compound; symmetry; functional; lowest zone-centre optic mode frequency (negative when imaginary) [cm⁻¹]; orientationally averaged electronic relative permittivity ε_r,∞; mean long-wavelength refractive index
Y3NbO7; Pnma; r²SCAN; 30.15; 4.395; 2.096